Relaxed structures from a DFT study of these cases:
- a 2-atom Mg cluster on bare tetragonal W2N(001), of the β-Mo2N type
- a single Mg adatom on bare tetragonal W2N(001), of the β-Mo2N type
- a 3-atom Mg cluster on bare tetragonal W2N(001), of the β-Mo2N type
- a 4-atom Mg cluster on bare tetragonal W2N(001), of the β-Mo2N type
- a 5-atom Mg cluster on bare tetragonal W2N(001), of the β-Mo2N type
- a 6-atom Mg cluster on bare tetragonal W2N(001), of the β-Mo2N type

They can include metastable forms and reference structures, such as a clean host or a free molecule. Learned potentials proposed many of the starting structures, and made any amorphous part.

A slab (Mg6N32W64, net moment 0.1 μB), relaxed in r2SCAN+rVV10 with the first 48 atoms held:
102
Lattice="12.1025 0 0 0 12.1025 0 0 0 24.8" pbc="T T F"
W 3.026 0 2
W 9.077 0 2
W 0 3.026 2
W 6.051 3.026 2
W 3.026 6.051 2
W 9.077 6.051 2
W 0 9.077 2
W 6.051 9.077 2
N 4.538 1.513 2.143
N 10.59 1.513 2.143
N 1.513 4.538 2.143
N 7.564 4.538 2.143
N 4.538 7.564 2.143
N 10.59 7.564 2.143
N 1.513 10.59 2.143
N 7.564 10.59 2.143
W 0 0 2.286
W 6.051 0 2.286
W 3.026 3.026 2.286
W 9.077 3.026 2.286
W 0 6.051 2.286
W 6.051 6.051 2.286
W 3.026 9.077 2.286
W 9.077 9.077 2.286
W 1.513 1.513 3.96
W 7.564 1.513 3.96
W 4.538 4.538 3.96
W 10.59 4.538 3.96
W 1.513 7.564 3.96
W 7.564 7.564 3.96
W 4.538 10.59 3.96
W 10.59 10.59 3.96
N 3.026 0 4.103
N 9.077 0 4.103
N 0 3.026 4.103
N 6.051 3.026 4.103
N 3.026 6.051 4.103
N 9.077 6.051 4.103
N 0 9.077 4.103
N 6.051 9.077 4.103
W 4.538 1.513 4.246
W 10.59 1.513 4.246
W 1.513 4.538 4.246
W 7.564 4.538 4.246
W 4.538 7.564 4.246
W 10.59 7.564 4.246
W 1.513 10.59 4.246
W 7.564 10.59 4.246
W 9.075 3.028 5.971
W 0.003 12.096 5.969
N 1.499 1.499 6.079
N 7.577 1.519 6.066
W 3.007 3.016 6.132
N 4.527 4.534 6.069
N 10.581 4.524 6.082
W 6.045 6.048 6.123
N 1.511 7.561 6.07
N 7.574 7.57 6.071
W 3.056 9.077 6.113
N 4.542 10.596 6.072
N 10.605 10.603 6.079
W 6.066 12.1 6.112
W 12.09 6.033 6.156
W 9.097 9.1 6.155
W 3.046 0.032 6.348
W 6.046 3.016 6.331
W 0.054 3.084 6.35
W 3.042 6.074 6.337
W 9.094 6.066 6.335
W 6.041 9.054 6.335
W 12.079 9.057 6.336
W 9.022 12.053 6.349
W 4.509 1.472 8.028
W 10.592 1.512 7.975
N 9.072 3.056 8.015
W 1.506 4.538 8.038
W 7.57 4.53 7.974
W 4.542 7.559 7.979
W 10.591 7.565 7.979
W 1.517 10.603 8.001
W 7.557 10.6 8.035
N 0.009 12.073 8.015
W 7.506 1.461 8.123
W 1.59 1.622 8.146
W 4.592 4.569 8.062
W 10.684 4.614 8.139
W 7.538 7.534 8.064
W 1.511 7.591 8.063
W 10.464 10.504 8.134
W 4.495 10.594 8.108
N 3.103 3.116 8.307
N 3.05 9.019 8.312
N 6.03 12.068 8.271
N 0.032 6.136 8.379
N 6.052 6.068 8.368
N 9.027 8.979 8.377
Mg 3.019 0.008 10.06
Mg 9.07 0.052 10.096
Mg 12.062 2.975 10.112
Mg 8.974 3.147 10.172
Mg 12.084 11.959 10.157
Mg 10.544 1.515 12.37

A slab (Mg6N32W64), relaxed in RPBE with the first 48 atoms held:
102
Lattice="12.1025 0 0 0 12.1025 0 0 0 24.8" pbc="T T F"
W 3.026 0 2
W 9.077 0 2
W 0 3.026 2
W 6.051 3.026 2
W 3.026 6.051 2
W 9.077 6.051 2
W 0 9.077 2
W 6.051 9.077 2
N 4.538 1.513 2.143
N 10.59 1.513 2.143
N 1.513 4.538 2.143
N 7.564 4.538 2.143
N 4.538 7.564 2.143
N 10.59 7.564 2.143
N 1.513 10.59 2.143
N 7.564 10.59 2.143
W 0 0 2.286
W 6.051 0 2.286
W 3.026 3.026 2.286
W 9.077 3.026 2.286
W 0 6.051 2.286
W 6.051 6.051 2.286
W 3.026 9.077 2.286
W 9.077 9.077 2.286
W 1.513 1.513 3.96
W 7.564 1.513 3.96
W 4.538 4.538 3.96
W 10.59 4.538 3.96
W 1.513 7.564 3.96
W 7.564 7.564 3.96
W 4.538 10.59 3.96
W 10.59 10.59 3.96
N 3.026 0 4.103
N 9.077 0 4.103
N 0 3.026 4.103
N 6.051 3.026 4.103
N 3.026 6.051 4.103
N 9.077 6.051 4.103
N 0 9.077 4.103
N 6.051 9.077 4.103
W 4.538 1.513 4.246
W 10.59 1.513 4.246
W 1.513 4.538 4.246
W 7.564 4.538 4.246
W 4.538 7.564 4.246
W 10.59 7.564 4.246
W 1.513 10.59 4.246
W 7.564 10.59 4.246
N 1.508 1.505 6.128
N 7.568 1.513 6.114
W 9.074 3.028 6.078
N 4.53 4.535 6.126
N 10.586 4.53 6.132
N 1.511 7.563 6.129
N 7.572 7.568 6.128
N 4.54 10.595 6.129
N 10.598 10.594 6.125
W 0.005 12.096 6.082
W 3.006 3.013 6.211
W 6.049 6.049 6.192
W 12.091 6.033 6.227
W 3.05 9.082 6.196
W 9.096 9.098 6.224
W 6.063 12.099 6.192
W 3.041 0.022 6.42
W 6.049 3.02 6.397
W 0.035 3.064 6.415
W 3.037 6.068 6.403
W 9.091 6.064 6.403
W 6.045 9.061 6.403
W 12.091 9.065 6.404
W 9.041 12.071 6.411
W 4.514 1.481 8.127
W 10.589 1.512 8.097
W 1.501 4.537 8.135
W 7.559 4.541 8.088
W 4.544 7.557 8.085
W 10.592 7.566 8.084
W 1.524 10.588 8.114
W 7.567 10.597 8.131
W 7.532 1.474 8.211
W 1.563 1.599 8.235
N 9.068 3.058 8.157
W 4.58 4.565 8.153
W 10.666 4.589 8.229
W 7.543 7.543 8.155
W 1.515 7.582 8.156
W 10.491 10.535 8.223
W 4.507 10.594 8.203
N 0.013 12.074 8.161
N 3.088 3.098 8.432
N 6.04 12.078 8.393
N 0.022 6.123 8.496
N 6.047 6.07 8.501
N 3.052 9.019 8.455
N 9.044 8.997 8.492
Mg 3.036 0.006 10.224
Mg 9.057 0.043 10.277
Mg 12.064 2.975 10.289
Mg 8.94 3.176 10.374
Mg 12.091 11.905 10.374
Mg 10.526 1.523 12.602
